compound  symmetry  case  functional  remark  result
TiSi2  Cmcm  C49-type, a < c < b, tensile loading in the [001] direction, all other stress components zero  RPBE  the same calculation in r2SCAN missed its lab check; in r2SCAN an instability sets in before the peak  theoretical tensile strength, taken at the first true-stress peak 24.1 GPa
Ti2AlC  P63/mmc  MAX phase, uniaxial tension along [2-1-10], all other stress components relaxed  RPBE  the same calculation in r2SCAN missed its lab check  theoretical tensile strength, taken at the first true-stress peak 29.8 GPa
InP  F-43m  ordered alloy formed by replacing 1 out of every 8 In atoms with Sn, charge-neutral In7SnP8 cell with F-43m symmetry, under [111] uniaxial tensile stress, remaining stresses zero  r2SCAN meta-GGA  not checked against measurements; earlier instabilities weren't tested  theoretical tensile strength, taken at the first true-stress peak 11.3 GPa; engineering tensile strain at peak stress 17.5 %; change in ideal tensile strength relative to the pure host -10.6 %
W5Si3  I4/mcm  W5Si3-type, uniaxial tension along [001], other stress components relaxed  GGA-PBEsol  the same calculation in r2SCAN missed its lab check; in r2SCAN an instability sets in before the peak  theoretical tensile strength, taken at the first true-stress peak 33.7 GPa